Calculated properties

formula & space group & system & functional & result \\
\hline
YNiSiN (100) surface & P4/nmm, No. 129 & 5.4 Å slab & PBEsol+DMFT & largest lasting moment of a d shell in the paramagnet 0.067 μB; largest instantaneous moment of a d shell 0.977 μB; mass enhancement of the quasiparticles 1.133 \\
GaBNP & C2/m & sheet, 5 layers & rVV10 & ionization energy 5.51 eV \\